DFT results

Within r²SCAN+rVV10, a surface Hf atom (bonded to 6 O, and to Cl of the adsorbate; 1.3 Å below the adsorbate-free surface's top heavy atom) beside reacted SiH3Cl (split into SiH3 (on O) and Cl (on Hf)) on amorphous HfO2 surface with OH at an areal density of 6.7 nm⁻² (adsorbed at an areal density of 0.84/nm²) (remark: one small patch, and a learned potential made the glass; other products may be lower) is found to have a smallest bond length d(Hf–O) of 2.02 angstrom, a maximum Hf–O bond length of 2.35 angstrom and a Hf–Cl(ads) bond length of 2.53 angstrom.